DFT results

Formula	Symmetry	Functional	Remark	Energy of mixing from GeSi2N4 and GeHf2N4 in the Pm structure [meV/atom]
Ge2HfSi3N8	Pm	PBE	doubtful: it includes the strain energy of another functional's geometry	76.13